DFT results

| formula | symmetry | functional | ΔH_f [eV per atom] |
|---|---|---|---|
| monoclinic Ti₅NbC₃ | C2/m, monoclinic | r2SCAN meta-GGA | -0.7 |
| cubic Bi₂Ir₂O₇ | Fd3̄m, cubic | DFT (PBEsol) | -1.1 |
| Sc3Bi2Te | P-3m1 | r2SCAN meta-GGA | -1.0 |
| rhombohedral Ca₃V₅O₁₂ | R3̄c, rhombohedral | r2SCAN+U | -2.8 |
| Y2MgRh2 | Immm | r2SCAN meta-GGA | -0.7 |
| monoclinic Mo₇SiS₁₆ | Cm, monoclinic | r2SCAN+D4 | -0.8 |
| tetragonal TiV₂ | I4/mmm, tetragonal | DFT (PBEsol) | 0.0 |
| rhombohedral Y₂Co₁₅Ga₂ | R3̄m, rhombohedral | r2SCAN meta-GGA | -0.1 |
| orthorhombic RbCu₂I₃ | Pnma, orthorhombic | r2SCAN meta-GGA | -0.7 |
| rhombohedral Ba₂₄Sr₇PbO₃₂ | R3m, rhombohedral | r2SCAN0 | -2.7 |
| CoNb8Mo3O32 | P1 | r2SCAN meta-GGA | -2.4 |
| tetragonal Ba₁₆YZr₇O₃₂ | P4/mmm, tetragonal | r2SCAN0 | -3.4 |
| orthorhombic Rb₂LiAsO₄ | Cmc2₁, orthorhombic | r2SCAN meta-GGA | -1.9 |
| triclinic RhSn₈Ge₁₅O₄₈ | P1, triclinic | r2SCAN meta-GGA | -1.7 |
| trigonal SnTe₂ | P3̄m1, trigonal | rev-vdW-DF2 | -0.1 |
| tetragonal Sc₃Mg₃In₂ | P4/mmm, tetragonal | r2SCAN+rVV10 | -0.3 |
| orthorhombic K₂AuSb | Cmcm, orthorhombic | r2SCAN+rVV10 | -0.6 |
| hexagonal Cu₆AuGe | P6̄m2, hexagonal | r2SCAN meta-GGA | 0.0 |
| monoclinic WGa₃₁Sb₂₄As₈ | Cm, monoclinic | r2SCAN+rVV10 | -0.2 |
| inverse perovskite Nd₃PbN | - | r2SCAN meta-GGA | -1.0 |
| tetragonal Sr₂AgZn₇ | P4̄m2, tetragonal | r2SCAN meta-GGA | -0.2 |
| tetragonal MgZr₂Ir₂ | I4/mmm, tetragonal | r2SCAN meta-GGA | -0.6 |
| GeSi3 | P-4m2 | r2SCAN meta-GGA | 0.0 |
| trigonal BaCu₂GeS₄ | P3₁21, trigonal | r2SCAN meta-GGA | -1.0 |
| orthorhombic In₅As₃Se₃ | Pmm2, orthorhombic | r2SCAN+rVV10 | -0.5 |
| rhombohedral MgIn₂Se₂S₂ | R3̄m, rhombohedral | r2SCAN+rVV10 | -1.0 |
| tetragonal Ca₂GeN₂ | P4₂/mbc, tetragonal | r2SCAN meta-GGA | -1.0 |
| orthorhombic MgHf₂N₃ | Immm, orthorhombic | r2SCAN meta-GGA | -1.8 |
| orthorhombic Sr₂Rh₂Zn | Immm, orthorhombic | r2SCAN meta-GGA | -0.4 |
| MoHg8As7P8 | P1 | r2SCAN meta-GGA | 0.1 |
| monoclinic Sr₂Pd₆Sn | C2/m, monoclinic | r2SCAN+rVV10 | -0.6 |
| cubic Mg₄Ag₃Sn | Im3̄m, cubic | r2SCAN meta-GGA | -0.2 |